A (1 1 0)-oriented surface of Li₃Cl₂I [No. 139] (8.2 Å film) was studied in r²SCAN (remark: doubtful), where its calculated E_g (direct) equals 5.755 eV.
Within revPBE, Li₂TaNbO₆ [No. 5] is found to have a calculated band gap E_g of 3.7 eV.
Within DFT-LDA, a neutral gallium vacancy defect (Vac_{Ga}) in BaCaGa₄O₈ [No. 44] (28-atom cell) is found to have a total magnetization of the cell of 3 μB and a largest on-site spin moment of 0.380 μB.
Within GGA-PBEsol, an oxygen substitutional on chlorine (O_{Cl}) in Cs₂LiInCl₆ [No. 225] (16.7% O) is found to have a total magnetization of the cell of 1 μB and a largest on-site spin moment of 0.658 μB.
Within GGA-PBEsol, SiC [I-4m2] (under +1% of biaxial strain in the (001) plane) is found to have a calculated maximum bandgap in the neighbourhood of the Fermi energy of 1.065 eV and a calculated highest occupied to lowest unoccupied eigenvalue gap of 1.065 eV. In the lab, unstrained SiC (4H, P63mc) shows a band gap of 3.23 eV (300 K).
A (1 0 1)-oriented surface of TiSb₂ [No. 140] (8.7 Å film) was studied in GGA-PBEsol, where its E_vac − E_F equals 4.2 eV.
Within GGA-PBEsol, ordered Hf₀.₅Ti₀.₅O₂ [No. 119] (remark: doubtful) is found to have an electron effective mass m* of 0.75 m_e.
Within DFT-LDA, a neutral germanium vacancy defect (Vac_{Ge}) (site 7 of 8) in Ge₂Si [No. 156] (48-atom cell) (remark: doubtful) is found to have a total magnetization of the cell of 0.002 μB.
Within SevenNet-l3i5+D3(BJ) (machine-learned potential), In6Te4SeS [Cm] is found to have a K_0 of 25 GPa.
Within GGA-PBEsol, a (0 1 0)-oriented surface of ordered PtGe₀.₅Si₀.₅ [No. 11] (5.5 Å film) is found to have a mean NN distance of 2.405 Å, a slab thickness between the outermost nuclei of 3.836 Å and a closest atom–atom distance of 2.355 Å.
Within r2SCAN+D3(BJ)-ATM, a nanosheet of MoS₂ is found to have a conduction band minimum below the vacuum level of 4.4 eV.
A (1 1 0)-oriented surface of CrCo [No. 123] (6.9 Å film) was studied in GGA-PBE (remark: doubtful), where its calculated band gap E_g equals 0.0 eV.
The (001) surface of CrTe [Fm-3m] (8.6 Å film) was studied in SevenNet-l3i5 (machine-learned potential), where its surface energy σ equals 0.5 J m-2.
CdCuF₄ [No. 140] was studied in HSE, where its calculated band gap E_g equals 5.0 eV.
AlBN₂ [No. 26] was studied in r²SCAN, where its a equals 2.824 Å, its lattice parameter b equals 5.004 Å and its c lattice constant equals 4.553 Å.
Within DFT-LDA, the (11-20) surface of Ta2CN [P3m1] (9.7 Å film) is found to have an E_vac − E_F of 4.1 eV.
Be₂GaTi₃ [No. 164] was studied in MACE-MPA-0 (machine-learned potential), where its formation energy per atom equals -0.2 eV/atom.
Within PBE+D3, the (110) surface of rock-salt LiCl [Fm-3m] (5.4 Å film) is found to have a calculated band gap E_g of 4.6 eV. Measurements on bulk LiCl (NaCl structure, Fm-3m) find a band gap of 9.4 eV.
A (112̄0)-oriented surface of CoNiAs₂ [No. 164] (5.4 Å film) was studied in GGA-PBEsol, where its E_vac − E_F equals 4.8 eV.
Within PBE+D3, a neutral F vacancy (site 1 of 3) in a sheet of CaFCl (36-atom cell) (remark: doubtful) is found to have a total magnetization of the cell of 0.110 μB and a largest on-site spin moment of 0.018 μB.
Ca₃Pb [No. 221] was studied in GGA-PBE (remark: doubtful), where its D(E) averaged from about 0.4 eV below to about 0.4 eV above E_F equals 0.383 states/eV per atom.
Within EAM (force field), a (1 1 0)-oriented surface of AgCuAl₂ [No. 99] (8.0 Å film) is found to have a surface energy σ of 1.1 J m-2.
P substituting for C in a sheet of C (12.5% P) was studied in GGA-PBE (remark: doubtful: the moment doesn't fit the electron count, so bands are partly filled on this k-mesh), where its calculated maximum bandgap in the neighbourhood of the Fermi energy equals 0.484 eV and its calculated highest occupied to lowest unoccupied eigenvalue gap equals 0.000 eV.
Within r²SCAN, a neutral O vacancy (site 4 of 4) in Zr2GeSiO8 [Cmm2] (24-atom cell, from the pure elements) (remark: doubtful: it includes the strain energy of another functional's geometry) is found to have a formation enthalpy of 5.0 eV.